DFT results

* a-SiO₂ at a surface coverage of 4.1 OH/nm², reaction O-H* + O-GeBr3* → (O)2GeBr2* + HBr (later ligand exchange; following O-H* + GeBr4 → O-GeBr3* + HBr; the grafted Ge is bonded to one O of the surface), slab area 1.45 nm² per cell: transition-state theory on RPBE//r²SCAN+rVV10 (remark: r2SCAN+rVV10 missed its lab check on barriers; one patch of a glass that a learned potential made) log10 of the rate constant of crossing the barrier in s⁻¹ (100 °C) -5.0, log10 of the rate constant of crossing the barrier in s⁻¹ (200 °C) -1.4, log10 of the rate constant of crossing the barrier in s⁻¹ (300 °C) 0.9, log10 of the rate constant of crossing the barrier in s⁻¹ (400 °C) 2.5